formula  theory  remark  static dielectric constant
amorphous titanium silicon oxide (Si/(Ti+Si) = 0.1)  DFT (r2SCAN)  a learned potential made the glass  28.8
amorphous Ge39Se38Te23  DFT (r2SCAN)  a learned potential made the glass  16.5
a-Zr$_{0.65}$Hf$_{0.21}$Nb$_{0.14}$O$_x$  DFT (r2SCAN)  a learned potential made the glass  25.2
amorphous Sn41Zn34In25 oxide  DFT (r2SCAN)  a learned potential made the glass  16.1
amorphous Ta89Ba6Nb5 oxide  DFT (r2SCAN)  a learned potential made the glass  19.3
a-Al$_{0.46}$Hf$_{0.32}$Si$_{0.22}$O$_x$  DFT (r2SCAN)  a learned potential made the glass  10.1
a-Sn$_{0.29}$Hf$_{0.27}$In$_{0.24}$Ga$_{0.2}$O$_x$  DFT (r2SCAN)  a learned potential made the glass  15.8
amorphous Al71Si29 oxide  DFT (r2SCAN)  a learned potential made the glass  7.51
amorphous In30Sn29Al24Ge17 oxide  DFT (r2SCAN)  a learned potential made the glass  11.7
a-La$_{0.52}$Nb$_{0.33}$Al$_{0.15}$O$_x$  DFT (r2SCAN)  a learned potential made the glass  21.3
a-Si$_{0.67}$Ca$_{0.28}$Al$_{0.05}$O$_x$  DFT (r2SCAN)  a learned potential made the glass  6.44
a-Ga–Ge–Te (14 at.% Ga, 29 at.% Ge and 57 at.% Te)  DFT (r2SCAN)  a learned potential made the glass  23.5
amorphous hafnium lanthanum oxynitride (Hf$_{0.6}$La$_{0.4}$O$_{1.377}$N$_{0.282}$)  DFT (r2SCAN)  a learned potential made the glass  23.6
a-Ge–Si–Te–Se (26 at.% Ge, 18 at.% Si, 19 at.% Te and 37 at.% Se)  DFT (r2SCAN)  a learned potential made the glass  13.2
amorphous Si50Sr27Al23 oxide  DFT (r2SCAN)  a learned potential made the glass  7.34
a-In$_{0.55}$Hf$_{0.29}$Sn$_{0.16}$O$_x$  DFT (r2SCAN)  a learned potential made the glass  16.1
a-Ge–Si–Te (29 at.% Ge, 37 at.% Si and 34 at.% Te)  DFT (r2SCAN)  a learned potential made the glass  19.2
a-Sn$_{0.43}$Zn$_{0.29}$Ga$_{0.28}$O$_x$  DFT (r2SCAN)  a learned potential made the glass  13.1
a-SiSrAlO$_x$ (Si:Sr:Al = 78:16:6)  DFT (r2SCAN)  a learned potential made the glass  5.73
a-Al$_{0.67}$Si$_{0.16}$Ba$_{0.12}$Sr$_{0.05}$O$_x$  DFT (r2SCAN)  a learned potential made the glass  8.85
a-Hf$_{0.63}$Y$_{0.23}$Al$_{0.14}$O$_x$  DFT (r2SCAN)  a learned potential made the glass  18.7
a-Ge–Si–Te–Se (27 at.% Ge, 5 at.% Si, 21 at.% Te and 47 at.% Se)  DFT (r2SCAN)  a learned potential made the glass  11.2
amorphous indium gallium tin oxide (In$_{0.46}$Ga$_{0.37}$Sn$_{0.17}$O$_{1.585}$)  DFT (r2SCAN)  a learned potential made the glass  15.1
amorphous Si52Zn22Ca16P10 oxide  DFT (r2SCAN)  a learned potential made the glass  6.40
amorphous Ge23P9Se68  DFT (r2SCAN)  a learned potential made the glass  8.72
amorphous silicon boron oxynitride (Si$_{0.71}$B$_{0.29}$O$_{0.554}$N$_{0.867}$)  DFT (r2SCAN)  a learned potential made the glass  5.94
a-Sn$_{0.61}$In$_{0.32}$Ge$_{0.07}$O$_x$  DFT (r2SCAN)  a learned potential made the glass  15.4
a-Al$_{0.34}$La$_{0.28}$Si$_{0.26}$Hf$_{0.12}$O$_x$  DFT (r2SCAN)  a learned potential made the glass  12.1
amorphous lanthanum hafnium oxynitride (La$_{0.55}$Hf$_{0.45}$O$_{0.792}$N$_{0.622}$)  DFT (r2SCAN)  a learned potential made the glass  23.7
a-Al$_{0.62}$Nb$_{0.28}$Hf$_{0.1}$O$_x$  DFT (r2SCAN)  a learned potential made the glass  12.9
amorphous Si66Al22Ca12 oxynitride with 42% N  DFT (r2SCAN)  a learned potential made the glass  8.67
amorphous Ge34Se42Te24  DFT (r2SCAN)  a learned potential made the glass  12.5